compound & symmetry & case & method & remark & result & measured \\
\hline
triclinic SnCd₃Mg₈S₁₂ & P1, triclinic & - & r2SCANh & - & atomic volume 23.9 Å^3/atom & - \\
cubic elemental sodium & Im3̄m, cubic & - & r2SCAN & - & bulk modulus B 8 GPa & bulk modulus = 6.815 GPa (bcc) \\
cubic CrW₃ & Fm3̄m, cubic & (331) slab & r2SCAN & - & workfunction 4.51 eV & - \\
orthorhombic Sr2Ge & Pnma & start: HSE06 & G₀W₀@HSE06 & - & minimum direct energy gap Eg from HSE06-based G₀W₀ 1.04 eV; excess of the smallest direct quasiparticle bandgap over the fundamental one in one-shot GW from HSE06 0.00 eV & - \\
hexagonal InYEu & P6₃/mmc, hexagonal & (112̄3) slab & r2SCAN & - & surface energy σ 0.91 J/m² & - \\
tetragonal Al₂MgGeN₄ & I4̄2m, tetragonal & - & PBEsol & - & heat of formation -1.04 eV atom⁻¹ & - \\
CuPd16Se31 & P1 & - & r2SCAN & - & ρ 7.08 g/cc; decomposition energy ΔEd (compound minus competing phases) 42 meV atom⁻¹; atomization energy per atom 3.36 eV atom⁻¹; density of states at the Fermi energy 0.22 per eV per atom & - \\
Hf5Hg3 & I4/mcm & - & r2SCAN & the magnetic order is undecided & net magnetization 0.25 μB per atom & - \\
MnIn15Se16S8 & P1 & - & r2SCAN+rVV10 & - & bulk modulus B 17 GPa & - \\
tetragonal AgLuSb₂ & P4/nmm, tetragonal & - & r2SCAN & - & heat of formation -0.57 eV atom⁻¹ & - \\
HfSnO4 & Cmmm & - & HSE06 with spin-orbit coupling & - & Eg (HSE06+SOC) 4.20 eV; VBM spin splitting (HSE06) 0.000 meV; linear-in-k spin-splitting parameter of the valence band edge from HSE06 0.00 eV Å; HSE06 Rashba fraction of the VBM spin texture 0.00 %; conduction-band-edge spin splitting calculated with HSE06 0.000 meV; coefficient of the k-linear term in the conduction-band-edge spin splitting calculated with HSE06 0.00 eV Å & - \\
tetragonal PbCaTe₂ & P4/mmm, tetragonal & - & optB86b-vdW & - & atomic volume 33.2 Å^3/atom & - \\
trigonal Zn₈Ag₃Sc & P3m1, trigonal & - & r2SCAN & - & G-modulus 35 GPa; modulus of elasticity 94 GPa & - \\
tetragonal ZnMnGe & P4/nmm, tetragonal & (100) slab, slab: large & RPBE & - & E_ads(H) from RPBE -0.11 eV; E_ads(N) from RPBE 0.01 eV; RPBE adsorption energy difference E_ads(H) − E_ads(N) -0.123 eV & - \\
YAlGe & Cmcm & (010) surface & r2SCAN & - & workfunction 4.22 eV & - \\
ilmenite-type MgSnO3 & R-3 & - & derived from HSE06, and from the study of doping limits (r2SCAN, against HSE06's band edges) & - & width of the Fermi-level window between the doping limits 2.38 eV & - \\
orthorhombic CdMg₂Te₃ & Cmc2₁, orthorhombic & - & r2SCAN & - & net magnetization 0.00 μB per atom & - \\
Ta3W & Immm & - & r2SCAN & - & atomic volume 17.4 Å^3/atom & - \\
monoclinic Zr₁₅ScSi₁₆ & Cm, monoclinic & - & r2SCAN & - & theoretical bandgap 0.00 eV & - \\
orthorhombic mercury(II) iodide nitrate & Pnma, orthorhombic & - & r2SCAN+D4 & - & heat of formation -0.37 eV atom⁻¹ & - \\
orthorhombic RuLa₃Ge₃ & Cmcm, orthorhombic & - & r2SCAN & - & atomic volume 24.0 Å^3/atom & - \\
orthorhombic Ag₂La & Imma, orthorhombic & - & r2SCAN & - & heat of formation -0.30 eV atom⁻¹ & - \\
2H-copper scandium oxide & - & - & r2SCAN & - & ρ 4.59 g/cc; decomposition energy ΔEd (compound minus competing phases) 12 meV atom⁻¹; atomization energy per atom 5.98 eV atom⁻¹ & - \\
hexagonal Zr₂Se & P6₃/mmc, hexagonal & (0001) slab & r2SCAN & - & workfunction 4.85 eV & - \\